DFT results

crystal; symmetry; system; theory; remark; result
GaAs; -; hafnium incorporated on the gallium sublattice (Hf_Ga), in the q = +1 charge state; HSE06; from a small supercell, whose images affect the defect strongly; diagonal element of the isotropic on-site force-constant matrix of Hf 14.0 eV/Å²
wurtzite AlN co-doped with Ca (16.7% of cation sites) and Si (16.7% of cation sites); -; unstressed, one Al32Ca8Si8N48 SQS, uniform polarity inversion across the flat-layer hexagonal state; PBEsol; "the same calculation in r2SCAN+rVV10 missed its lab check; real films switch at far lower fields"; "intrinsic coercive field for forward switching, from the steepest slope of the energy path 32.5 MV/cm; intrinsic Ec from the steepest slope of the path (backward) 33.0 MV/cm"
amorphous indium-gallium oxide (3:1 In:Ga); -; "O atom (bonded to 3 In and 1 Ga; to 3 In without the defect; 3.38 Å from the defect) at an O vacancy (charge +2; the missing O was bonded to 3 In and 1 Ga; nearest metals Ga at 1.9 Å, In at 2.3 Å, In at 2.5 Å, In at 2.5 Å and In at 3.4 Å)"; r²SCAN; "such values missed their lab check; a learned potential made the glass; includes a lasting rearrangement of the glass"; "¹⁷O NMR quadrupolar coupling parameter C_Q -1.93 MHz; ηQ 0.39"
loss of H⁺ from [In(C2O4)(H2O)4]⁺ to give [In(C2O4)(OH)(H2O)3] in water; -; ligand, in any protonation state: oxalate; ωB97M-V/C-PCM//B3LYP-D4 with no outer waters and a literature proton hydration energy; the same calculation in ωB97M-V/SMD missed its lab check; pKa value at 25 °C -5.3
the gas-phase dissociative electron attachment e⁻ + IrCp(C2H4)2 → Ir(C2H4)2 + Cp⁻; -; -; PBE0-D3(BJ)//ωB97X-D3(BJ); not checked against measurements; thermochemical threshold at 0 K 2.01 eV
a-SiO2 (4.1 OH/nm²); -; "reaction Ru(tmm)(CO)3 → Ru(tmm)(CO)2* + CO (Ru(tmm)(CO)3 = tricarbonyl(trimethylenemethane)ruthenium) at a full inhibitor layer of (3-aminopropyl)triethoxysilane (bound by APTES + H* → SiC7H18NO2* + C2H6O; 1.4 per nm²), supercell area 1.45 nm², p_gas = 10 Pa"; transition-state theory on ωB97M-V//r²SCAN+rVV10; "not checked against measurements; from a constrained structure, not a true saddle; one patch of a glass that a learned potential made; other bonds change too; the slab has a lower form; with estimated vibrations"; "log10 of the site-normalised net rate (s⁻¹) at 150 °C, parallel reactions not considered -17.1; log10 of the site-normalised net rate (s⁻¹) at 250 °C, parallel reactions not considered -14.2; log10 of the site-normalised net rate (s⁻¹) at 350 °C, parallel reactions not considered -12.2"
Si; -; carbon-vacancy complex (C_Si–V_Si), charge -1, spin 1/2, about Cs symmetry, nucleus: Si with 4 Si at 2.35 to 2.36 Å, 5.88 Å from the atom with the most spin; DD-PBE0 on HSE06 geometries; the isotropic part lacks core polarization; "²⁹Si isotropic hf coupling (Axx + Ayy + Azz)/3 -13.3 MHz; ²⁹Si dipolar hyperfine coupling T (A∥ = a_iso + 2T) -1.94 MHz"
γ-MoC; -; -; optB88-vdW//rev-vdW-DF2; not checked against measurements; "Gibbs free energy of formation at 200 °C (harmonic approximation) -0.175 eV per atom; Gibbs free energy of formation at 300 °C (harmonic approximation) -0.173 eV per atom; Gibbs free energy of formation at 400 °C (harmonic approximation) -0.170 eV per atom"
Ca/Zr co-doped rocksalt GaN with 8.33% Ca and 8.33% Zr on the cation sites; -; fully relaxed Ga40Ca4Zr4N48 supercell, one special quasi-random structure; HSE06 on r²SCAN+rVV10 geometries; the same calculation in r2SCAN+rVV10 missed its lab check; relative energy (wurtzite phase = 0) 656.3 meV per formula unit
B2 NiAl; Pm-3m, no. 221; tin incorporated on the aluminum sublattice (Sn_Al); RPBE; not checked against measurements; "V_rel 8.1 Å^3; biaxial strain coefficient of the formation energy, (001) plane, tensile strain positive -52 meV/%; strain coefficient of the formation energy for uniaxial stress along [100], tension positive -16 meV/%"
Si32P4O74 supercell representing PSG with Si/P = 8; -; reaction P=O + NH3 → P(NH2)-OH of one molecule with one P=O bond, at one 1.45 Å bond picked for a low transition state and for a low product, with the attacked P bonded to 4 O, and the double bond's O to 1 P, with the molecule beside it, before it reacts; r²SCAN+rVV10; "the glass is a bond-switching model; other bonds change too"; "net charge on the attacked P by Bader partitioning 3.77 e; net charge of the double-bond O atom (Bader partitioning) -1.46 e; net Bader charge on the reacting molecule's N -1.42 e; net Bader charge on the transferring H 0.49 e"
3R-MoS2; R3m, no. 160; carbon incorporated on the molybdenum sublattice (C_Mo); r²SCAN+rVV10 with HSE06 band edges; -; "acceptor ionization energy (0/−) 0.56 eV; trap depth Ec − Et (0/−) 0.87 eV; trap level Et − Ev (−/2−) 1.09 eV; trap depth Ec − Et (−/2−) 0.34 eV"
non-polar orthorhombic (Pbcn) HfO2 with Ce on 6.25% of the cation sites; -; clamped to the polar phase's (111) plane at +2% biaxial strain, in its own lowest orientation, one quasi-random Hf30Ce2O64 cell; LDA; not checked against measurements; energy relative to the polar orthorhombic Pca2_1 film 84.6 meV per formula unit
cubic Y2O3; Ia-3; Ba on Y's site, on the 8a site with 6 O neighbours at a mean 2.28 Å, with the pure elements as reservoirs; r²SCAN with HSE06 band edges; "not converged with the cell's size; not checked against measurements"; "formation energy (EF = Eg/2) 4.09 eV; thermodynamically stable charge state at EF = E_VBM + Eg/2 -1 e"
Al at the coincidence interface of Rh(111) with bcc Ta(110); -; solute coverage 1 atom per 0.75 nm², 6:5 coincidence cell, 19.5° rotation, Ta strained -0.4% and -2.4%; PBEsol; "the same calculation in r2SCAN missed its lab check; an idealized interface, with no sites tried inside the Ta; the conductor would break within itself first"; change in Griffith work of interfacial separation per solute atom (Rice-Wang, negative if embrittling), solute on the tantalum fracture surface 1.90 eV
first transition state in the aqueous cleavage of the W-O bond of WO2(OH)-OWO2OH (a cluster model of WO3) by two HF; -; "3 further explicit waters, etchant at 1 mol/L, its parts already together, a path on which the metal first binds the new group; at this point: W-F forms"; B3LYP-D4/C-PCM; -; "W–O distance to the leaving group 1.840 Å; imaginary frequency magnitude 89 cm-1; forming W–F bond distance 2.894 Å; angle of the bond being formed to the leaving-group bond 76 degrees"